[r²SCAN] MnCuP in Pnma: net magnetization = 0.0 μB per atom
[r²SCAN] monoclinic BaHfAg4 in P2/m, spin-restricted: atomic volume = 25 A^3/atom
[r2SCAN+rVV10] millerite (NiS) in R3m: mass per unit volume = 5.60 g/cm³, cohesive energy E_c = 4.47 eV/atom, density of states at the Fermi level = 0.42 per eV per atom [experimental value: density 5.5 g/cm³ (millerite, specific gravity), cohesive energy 4.12 eV per atom (millerite)]
[r²SCAN] trigonal BaScCo3 in P3m1: mass per unit volume = 4.82 g/cm³, E_hull (compound itself excluded from the hull) = 48 meV/atom, cohesive energy E_c = 4.17 eV/atom, density of states at the Fermi level = 0.84 per eV per atom
[GGA-PBEsol] tetragonal CrRu4Ga3 in I4/mmm: mass per unit volume = 10.51 g/cm³, density of states at the Fermi level = 1.03 per eV per atom
[r²SCAN] Rh5Sn3 in Pbam: atomic volume = 16 A^3/atom
[r2SCAN+U] orthorhombic Fe3VO6 in Ibca: mass per unit volume = 5.00 g/cm³, E_hull (compound itself excluded from the hull) = 34 meV/atom
[r²SCAN] monoclinic MgTaO in Cm: atomic volume = 12 A^3/atom
[HSE] hexagonal SiP2O7 in P63/m: calculated VBM–CBM gap = 8.2 eV
[r²SCAN] MoB2O6 in Pmn21, (010) surface: ionization energy = 8.1 eV
[r²SCAN] monoclinic Ca3TiO5 in P21/m: net magnetization = 0.0 μB per atom
[r²SCAN] (211)-oriented orthorhombic NaCaBiO4 surface in Imma (remark: may be polar): surface energy σ = 1.0 J m⁻²
[r²SCAN] (112)-oriented tetragonal Mg3Sb2 surface in I41/acd: surface energy σ = 0.4 J m⁻²
[r²SCAN] cubic Ni4BeSi7 in P-43m: elastic shear modulus = 79 GPa, modulus of elasticity in tension = 205 GPa
[r²SCAN] tetragonal Mn7C in I4/mmm: mass per unit volume = 6.25 g/cm³, E_hull (compound itself excluded from the hull) = 58 meV/atom, cohesive energy E_c = 3.77 eV/atom, density of states at the Fermi level = 0.45 per eV per atom
[r²SCAN] GaRuO4 in P21/c: mass per unit volume = 6.29 g/cm³, E_hull (compound itself excluded from the hull) = 5 meV/atom, cohesive energy E_c = 4.88 eV/atom
[r2SCAN+rVV10] Na4MgWO6 in C2/m: mass per unit volume = 4.97 g/cm³, E_hull (compound itself excluded from the hull) = 62 meV/atom, cohesive energy E_c = 4.94 eV/atom
[G0W0 with spin-orbit coupling] monoclinic OsSbSe in P21/c: calculated VBM–CBM gap = 1.4 eV
[r²SCAN] LaRhH3 in Pm-3m: mass per unit volume = 7.48 g/cm³, E_hull (compound itself excluded from the hull) = 5 meV/atom, cohesive energy E_c = 3.91 eV/atom, density of states at the Fermi level = 0.31 per eV per atom
[HSE] tetragonal CoSbO4 in I41md: calculated VBM–CBM gap = 3.5 eV
[r²SCAN] Mo2SiO5 in R-3: maximum atomic magnetic moment μ_max = 0.63 Bohr magnetons, μ_0M_s = 0.00 T, magnitude of the spin polarisation of the Fermi-level density of states = 0.00 %, E(lowest non-FM order) − E(FM) = -5 meV per magnetic atom
[r2SCAN+U] orthorhombic NiRuTaO6 in Cmmm: elastic shear modulus = 91 GPa, modulus of elasticity in tension = 238 GPa
[r²SCAN] LaCr3Sn in P21/m: atomic volume = 21 A^3/atom
[r²SCAN] trigonal VCo3Be2 in P-3m1: maximum atomic magnetic moment μ_max = 0.68 Bohr magnetons, μ_0M_s = 0.00 T, magnitude of the spin polarisation of the Fermi-level density of states = 0.00 %, E(lowest non-FM order) − E(FM) = -6 meV per magnetic atom
[PET-MAD, harmonic, on a structure that the potential relaxed and DFT didn't] tetragonal Ca2OSe in P4/nmm: wavenumber of the lowest-lying q = 0 optical phonon computed with an ML potential (negative for an unstable mode) = 74 1/cm, highest zone-centre mode wavenumber from an ML force field neglecting LO/TO splitting = 454 1/cm, lowest cell-doubling zone-boundary phonon frequency (MLIP, imaginary modes shown as negative) = 16 1/cm, imaginary soft-mode frequency from an ML potential (most negative value, 0 if none) = -45 1/cm, phonon ω_max (MLIP) = 544 1/cm
[r²SCAN] ScAsS in Pnma: atomic volume = 20 A^3/atom
[a photovoltaic cell's simulation (drift-diffusion, with HSE06's gap and AMSET on r2SCAN's bands)] MgZn2Se3 in Cmc21: power conversion efficiency under 450 nm laser illumination = 0.00 %
[r²SCAN] monoclinic Ag4Fe2InAlO8 in C2/m: maximum atomic magnetic moment μ_max = 3.89 Bohr magnetons, μ_0M_s = 0.00 T, E(lowest non-FM order) − E(FM) = -38 meV per magnetic atom
[r²SCAN] Ho2CuO4 in I4/mmm: mass per unit volume = 9.03 g/cm³
[r²SCAN] (203)-oriented tetragonal Mn3CoPd2 surface in P4/mmm: surface energy σ = 1.9 J m⁻²
[r2SCAN+rVV10] orthorhombic YScTe3 in Cmcm: mass per unit volume = 5.85 g/cm³, cohesive energy E_c = 4.75 eV/atom, density of states at the Fermi level = 0.022 per eV per atom
[r²SCAN] monoclinic V2NiCu in P21/m: maximum atomic magnetic moment μ_max = 1.09 Bohr magnetons, μ_0M_s = 0.03 T, magnitude of the spin polarisation of the Fermi-level density of states = 6 %